Simulation summary

crystal, functional, height h of As above the top atoms of the bare surface [Å], As displacement from the ideal lattice site [Å], nearest As–N separation [Å], Bader charge on As [e], maximum displacement of the host atoms [Å]
As in place of one Ti atom 4.2 Å below the TiN(100) surface, rev-vdW-DF2, -4.33, 0.08, 2.03, 1.51, 0.08